Calculated properties

[HSE06 ΔSCF on r²SCAN+rVV10 geometries] bare GaN(10-10), Al atom (bonded to 3 C, and to N of the surface) of intact adsorbed AlEt3, coverage 1.01 per nm² (remark: not checked against measurements; at best metastable, as a reacted form is lower): ΔBE(Al 2p3/2) relative to Al bound to 3 C in TEAl vapor = -0.96 eV
[r²SCAN+rVV10] adsorbate-free wurtzite-type ZnO(101̄0), C atom (in CH3; bonded to 3 H, and to Zn of the surface; one of 2 alike) of the adsorbed product of the step AlMe2* → AlMe* + Me* (earlier: AlMe3 monomer dissociates at its bond to Me), at a coverage of 0.75/nm² (remark: the product may have lower forms): bond length d(C-H) = 1.09 Å, C–Zn bond length to the surface = 1.95 Å, height relative to the topmost heavy atom of the surface before adsorption = 2.2 Å
[RPBE] InP [P6₃mc], wurtzite phase, under uniaxial tensile stress in the [101̄0] direction: true stress at 1% tensile strain = 0.81 GPa, true stress at 2.5% tensile strain = 2.00 GPa, true stress at 5% tensile strain = 3.88 GPa, true stress at 7.5% tensile strain = 5.63 GPa, true stress at 10% tensile strain = 7.14 GPa, true stress at 12.5% tensile strain = 8.34 GPa
[ωB97X-D3(BJ)] the gas-phase protolysis Ti(N(CH3)2)3Cp + HCl → Ti(N(CH3)2)3Cl + CpH: d(Ti–Cl) of the new bond in the first product = 2.28 Å, Ti–Cl Mayer bond order in the first product (new bond) = 0.99, Hirshfeld atomic charge of titanium in product 1 = 0.45 e, d(H–C) of the new bond in the second product = 1.11 Å, MBO of the newly formed H–C bond in product 2 = 0.92
[LAK on r²SCAN geometries] amorphous In-Ga oxide (In:Ga = 2:1), In atom (bonded to 5 O and 1 H; to 6 O without the defect; 2.07 Å from the defect) at interstitial H (charge -1; as H on metal; nearest metals Ga at 1.6 Å, In at 2.1 Å, In at 2.6 Å, In at 3.2 Å and In at 3.5 Å) (remark: such values missed their lab check, which had only other elements; a learned potential made the glass; usually not the lowest form at this charge; the sign means little, as η is near 1): ¹¹⁵In quadrupolar coupling constant C_Q = 243 MHz
[r²SCAN+rVV10] initially bare Si(111), with adatoms and rest atoms (2×2), after adsorbing 2.0 HBr per nm², 1.53 nm² cell (remark: a rebuilt layer, which a real surface needn't reach; from a provisional projection): bond-averaged Br-Si ICOHP for added Br atoms with Si coordination number 1 = -6.28 eV, mean ICOBI per Br–Si bond, added Br with 1 Si neighbors = 0.89
[HSE06-D3(BJ)//r²SCAN+rVV10 with a CCSD(T) cluster correction] amorphous SiO₂ with a surface OH density of 4.1 nm⁻², etch step (*O)SiF3 + HCl(g) + NH3(g) → *OH + NH3(g) + SiClF3(g) (HCl breaking the last Si-O back bond, with NH3 as the proton's relay; once the site has reacted with 2 HF), initial d(Si-F) = 1.56, 1.57, 1.57 Å and d(Si-O) = 1.60 Å at the reacting Si, 1.60 Å bond broken, cell area 1.45 nm² (remark: not checked against measurements; a proton is already shared or passed in the adsorbed state; one patch of a glass that a learned potential made; one site of one small amorphous model; the surface is metastable, as it has a lower form): energy change on co-adsorbing the two unreacted molecules (negative means bound) = -1.54 eV
[r²SCAN with semicore states] amorphous 2:3:1 indium-gallium-zinc oxide, O atom (bonded to 1 In, 1 Ga and 1 Zn at 1.78 to 2.09 Å), quenched structure 8, no defects (remark: such values missed their lab check; a learned potential made the glass): ¹⁷O NMR quadrupolar coupling parameter C_Q = 4.19 MHz